| Compound | System | Functional | Remark | log10 k_∞ (s⁻¹), upper bound, 200 °C | log10 k_∞ (s⁻¹), upper bound, 300 °C | log10 k_∞ (s⁻¹), upper bound, 400 °C |
|---|---|---|---|---|---|---|
| gas-phase reaction [ZnH(OEt)]2 → 2 ZnH(OEt) | - | a collision-limit estimate on ωB97M(2)//PBE0-D3(BJ) | not checked against measurements | 0.4 | 3.7 | 5.9 |
| gas-phase reaction Zn(acnac)2 → Zn(acnac) + acnac | acnac: 4-methylamino-3-penten-2-onato | a collision-limit estimate on r²SCAN-D4//PBE0-D3(BJ) | not checked against measurements | -22.5 | -14.9 | -9.6 |
| gas-phase reaction Sb(vinyl)Cl2 → SbCl2 + vinyl | - | a collision-limit estimate on r²SCAN-D4//PBE0-D3(BJ) | not checked against measurements | -8.9 | -4.1 | -0.7 |
| the gas-phase reaction HfCl3(NMe2) → HfCl2(NMe2) + Cl | - | a collision-limit estimate on ωB97M(2)//PBE0-D3(BJ) | not checked against measurements | -39.7 | -29.9 | -23.0 |
| gas-phase reaction [VH4]2 → 2 VH4 | - | a collision-limit estimate on r²SCAN-D4//PBE0-D3(BJ) | not checked against measurements; a species has a lower, rearranged form | -11.9 | -6.8 | -3.2 |
| gas-phase reaction Pt(CO)3(PMe3) → Pt(CO)3 + PMe3 | - | a collision-limit estimate on PBE0-D3(BJ) | not checked against measurements | 5.3 | 7.7 | 9.3 |
| gas-phase reaction GaCl2(NMe2) → GaCl2 + NMe2 | - | a collision-limit estimate on CCSD(T)//PBE0-D3(BJ) | not checked against measurements | -16.0 | -9.8 | -5.5 |
| gas-phase reaction TaCl2(OiPr)3 → TaCl(OiPr)3 + Cl | - | a collision-limit estimate on ωB97M-V//PBE0-D3(BJ) | not checked against measurements | -30.5 | -22.1 | -16.3 |
| the gas-phase reaction GeMe2(NMe2)2 → GeMe(NMe2)2 + Me | - | a collision-limit estimate on PBE0-D3(BJ) | not checked against measurements | -15.5 | -9.5 | -5.3 |
| gas-phase reaction CrO2Cl2 → CrO2Cl + Cl | - | a collision-limit estimate on CCSD(T)//PBE0-D3(BJ) | not checked against measurements; the program warned about an electronic state; a large T1 diagnostic | -14.6 | -9.0 | -5.1 |
| gas-phase reaction ZnCl(OEt) → ZnCl + OEt | - | a collision-limit estimate on ωB97M(2)//PBE0-D3(BJ) | not checked against measurements | -20.1 | -13.4 | -8.6 |
| gas-phase reaction Pb(OiPr)2 → Pb(OiPr) + OiPr | - | a collision-limit estimate on CCSD(T)//PBE0-D3(BJ) | not checked against measurements | -12.3 | -6.7 | -2.8 |